First-principles data

We ran ωB97X-D3(BJ) on gaseous CF3CF=CH2⁻ (doublet, anion of: 2,3,3,3-tetrafluoropropene) (remark: the ion is at best metastable) and found that its Hirshfeld charge on the CH2 group is -0.35 e, its least positive Hirshfeld charge on one C atom that bears no H is -0.20 e, its most positive Hirshfeld charge on one C atom that bears no H is 0.14 e, its least positive Hirshfeld charge on one F atom is -0.17 e, its most positive Hirshfeld charge on one F atom is -0.11 e and its Hirshfeld spin population on the CH2 group is 0.50.
We ran ωB97X-D3(BJ) on gaseous CH2C≡CH⁺ (singlet, cation of: propargyl radical) and found that its Hirshfeld charge on the CH2 group is 0.56 e, its Hirshfeld charge on the C atom that bears no H is 0.04 e and its Hirshfeld charge on the CH group is 0.40 e.
When gaseous CF3CH2⁻ (singlet, anion of: 2,2,2-trifluoroethyl radical) is calculated with ωB97X-D3(BJ), the Hirshfeld charge on the CH2 group is -0.54 e, the Hirshfeld charge on the C atom that bears no H is 0.09 e, the least positive Hirshfeld charge on one F atom is -0.23 e and the most positive Hirshfeld charge on one F atom is -0.16 e.
When gaseous CH2=CHCN (name: acrylonitrile) is calculated with ωB97X-D3(BJ), the Hirshfeld charge on the CH2 group is 0.10 e, the Hirshfeld charge on the CH group is 0.05 e, the Hirshfeld charge on the C atom that bears no H is 0.08 e and the Hirshfeld charge on the N atom is -0.23 e.
When gaseous CH2NMe2 (name: dimethylaminomethyl radical) is calculated with ωB97X-D3(BJ), the Hirshfeld charge on the CH2 group is -0.05 e, the Hirshfeld charge on the N atom is -0.13 e, the Hirshfeld charge on each CH3 group is 0.09 e, the Hirshfeld spin population on the CH2 group is 0.69, the Hirshfeld spin population on the N atom is 0.23 and the Hirshfeld spin population on each CH3 group is 0.04.
We ran ωB97X-D3(BJ) on gaseous CH2CN⁻ (singlet, anion of: cyanomethyl radical) and found that its Hirshfeld charge on the CH2 group is -0.44 e, its Hirshfeld charge on the C atom that bears no H is -0.08 e and its Hirshfeld charge on the N atom is -0.48 e.
When gaseous CH2NH2 (name: aminomethyl radical) is calculated with ωB97X-D3(BJ), the Hirshfeld charge on the CH2 group is -0.06 e, the Hirshfeld charge on the NH2 group is 0.06 e, the Hirshfeld spin population on the CH2 group is 0.75 and the Hirshfeld spin population on the NH2 group is 0.25.
When gaseous C3H6 (name: propene) is calculated with ωB97X-D3(BJ), the Hirshfeld charge on the CH2 group is -0.02 e, the Hirshfeld charge on the CH group is -0.02 e and the Hirshfeld charge on the CH3 group is 0.04 e.
When gaseous Me2C=CH2 (name: isobutene) is calculated with ωB97X-D3(BJ), the Hirshfeld charge on the CH2 group is -0.03 e, the Hirshfeld charge on the C atom that bears no H is -0.05 e and the Hirshfeld charge on each CH3 group is 0.04 e.
When gaseous (CF3)2C=CH2⁺ (doublet, cation of: hexafluoroisobutene) is calculated with ωB97X-D3(BJ), the Hirshfeld charge on the CH2 group is 0.49 e, the least positive Hirshfeld charge on one C atom that bears no H is 0.09 e, the most positive Hirshfeld charge on one C atom that bears no H is 0.25 e, the least positive Hirshfeld charge on one F atom is -0.02 e, the most positive Hirshfeld charge on one F atom is -0.01 e and the Hirshfeld spin population on the CH2 group is 0.47.